Calculated properties

According to LC-ωPBE-D3(BJ)/SMD//B3LYP-D4, the aqueous cleavage of the Si-O bond of Si(OH)3-OAl(OH)3⁻ (a cluster model of a silicate of Al) by H3PO4 (3 extra explicit H2O, [etchant] = 1 M, associative pathway) (remark: this method missed its lab check; the change with temperature is unreliable; the metal has fewer neighbors than in many solids, so may react far more easily than its film; the metal may hold too few waters; forms with a further bridge, which can be much lower, were left out) has a log10 of the Eyring rate per bond in s⁻¹ (80 °C, 1 mol/L of etchant) of 1.8 and a log10 of the Eyring rate per bond in s⁻¹ (160 °C, 1 mol/L of etchant) of 2.1.
At the GGA-PBEsol level, the band of the Mo-Cl stretch of Cl bonded to Mo (mixed with the skeletal bend at Mo bonded to Cl and three O; one mode per cell) at the reacting site after the step O-H* + MoO2Cl2 → O-MoO2Cl* + HCl on Si(100)-(2×1) with coadsorbed OH and H (one pair per dimer, all OH along one edge of the dimer row) (simulation cell of 1.2 nm²) (remark: the product may have lower forms) shows a harmonic wavenumber of 420 cm-1.
According to B3LYP-D4/C-PCM, the intermediate in the aqueous cleavage of the Si-O bond of Si(OSiH3)2(OH)-OSiH3 (a cluster model of SiO2) by water (helped by HF) (3 further explicit waters, etchant at 1 mol/L, associative path; at this point: adduct) has a Si-O distance (bond to the leaving group) of 1.653 Å.
At the rev-vdW-DF2 level, solid Ga(CH6N2)(Me)3 (CH6N2 has SMILES CNN) (molecular crystal, space group P21/c, Z = 4 in the primitive cell) (remark: this method missed its lab check on differences between like compounds) shows a change in zero-point energy on sublimation of -4.4 kJ/mol.